Computed values

PET-OMAD-S+D3(BJ) (machine-learned potential) predicts that orthorhombic ordered HfS<sub>0.5</sub>Se<sub>1.5</sub> (Pmn2<sub>1</sub>) (remark: without LO-TO splitting) has a maximum zone-center phonon frequency (no LO-TO splitting) of 302 cm^-1. EAM (force field) gives orthorhombic AgCu<sub>3</sub> (Imma) (remark: without LO-TO splitting) a maximum zone-center phonon frequency (no LO-TO splitting) of 242 cm^-1. DFT (PBEsol) predicts that monoclinic Sr<sub>3</sub>Pt<sub>4</sub>Ge<sub>2</sub> (C2/m) (remark: without LO-TO splitting) has a maximum zone-center phonon frequency (no LO-TO splitting) of 237 cm^-1. Stillinger-Weber (force field) predicts that Cd3Zn2S2Te3 (Imm2) (remark: without LO-TO splitting) has a maximum zone-center phonon frequency (no LO-TO splitting) of 405 cm^-1. PET-OMAD-S (machine-learned potential) predicts that trigonal SrMgPt<sub>2</sub>Si<sub>2</sub> (P-3m1) (remark: without LO-TO splitting) has a maximum zone-center phonon frequency (no LO-TO splitting) of 333 cm^-1. DFT (PBEsol) gives monoclinic Ta<sub>6</sub>Ru<sub>5</sub>Rh (C2/m) (remark: without LO-TO splitting) a maximum zone-center phonon frequency (no LO-TO splitting) of 234 cm^-1. DFT (PBEsol) gives lacunar spinel V4GeSe8 (F-43m) (remark: without LO-TO splitting) a maximum zone-center phonon frequency (no LO-TO splitting) of 353 cm^-1. PET-OMat-S (machine-learned potential) predicts that orthorhombic ordered RbCl<sub>0.2</sub>I<sub>0.8</sub> (Immm) (remark: without LO-TO splitting) has a maximum zone-center phonon frequency (no LO-TO splitting) of 106 cm^-1. DFT (PBEsol) predicts that tetragonal Mg<sub>3</sub>RhAg<sub>2</sub> (P4/mmm) (remark: without LO-TO splitting) has a maximum zone-center phonon frequency (no LO-TO splitting) of 310 cm^-1. DFT (PBEsol) gives NiCu5Al4 (Cm) (remark: without LO-TO splitting) a maximum zone-center phonon frequency (no LO-TO splitting) of 395 cm^-1. DFT (PBEsol) gives tetragonal LaRhBN (P4/nmm) (remark: without LO-TO splitting) a maximum zone-center phonon frequency (no LO-TO splitting) of 969 cm^-1. DFT (PBEsol) predicts that orthorhombic CsKZnSn (Ama2) (remark: without LO-TO splitting) has a maximum zone-center phonon frequency (no LO-TO splitting) of 232 cm^-1. DFT (PBEsol) predicts that Mn2VS4 (C2/m) (remark: without LO-TO splitting) has a maximum zone-center phonon frequency (no LO-TO splitting) of 376 cm^-1. PET-OMAD-S (machine-learned potential) gives Rb2PdBr4Cl2 (I4/mmm) (remark: without LO-TO splitting) a maximum zone-center phonon frequency (no LO-TO splitting) of 333 cm^-1. rVV10 predicts that AgCrO3F (C2/m) (remark: without LO-TO splitting) has a maximum zone-center phonon frequency (no LO-TO splitting) of 932 cm^-1. SevenNet-l3i5 (machine-learned potential) predicts that tetragonal K<sub>2</sub>MnI<sub>5</sub> (I4mm) (remark: without LO-TO splitting) has a maximum zone-center phonon frequency (no LO-TO splitting) of 176 cm^-1. MACE-MPA-0 (machine-learned potential) predicts that orthorhombic V<sub>2</sub>Ni<sub>3</sub> (Cmcm) (remark: without LO-TO splitting) has a maximum zone-center phonon frequency (no LO-TO splitting) of 220 cm^-1. MACE-MPA-0 (machine-learned potential) predicts that orthorhombic La<sub>3</sub>InGe (Fmmm) (remark: without LO-TO splitting) has a maximum zone-center phonon frequency (no LO-TO splitting) of 158 cm^-1. PET-MAD-S 1.6+D3(BJ) (machine-learned potential) predicts that tetragonal AgCuAl<sub>2</sub>S<sub>4</sub> (I-42m) (remark: without LO-TO splitting) has a maximum zone-center phonon frequency (no LO-TO splitting) of 451 cm^-1. PET-OMat-S (machine-learned potential) predicts that tetragonal Y<sub>5</sub>ScCu<sub>4</sub> (P4/mmm) (remark: without LO-TO splitting) has a maximum zone-center phonon frequency (no LO-TO splitting) of 160 cm^-1. PET-OMAD-S (machine-learned potential) gives SrScIn (P4/nmm) (remark: without LO-TO splitting) a maximum zone-center phonon frequency (no LO-TO splitting) of 185 cm^-1. PET-OMat-S (machine-learned potential) predicts that RbK2I3 (Immm) (remark: without LO-TO splitting) has a maximum zone-center phonon frequency (no LO-TO splitting) of 97 cm^-1. PET-OMat-S+D3(BJ) (machine-learned potential) predicts that Y5ScN6 (C2/m) (remark: without LO-TO splitting) has a maximum zone-center phonon frequency (no LO-TO splitting) of 577 cm^-1. MACE-MPA-0 (machine-learned potential) predicts that tetragonal Y<sub>4</sub>BiTe<sub>3</sub> (I4/mmm) (remark: without LO-TO splitting) has a maximum zone-center phonon frequency (no LO-TO splitting) of 154 cm^-1.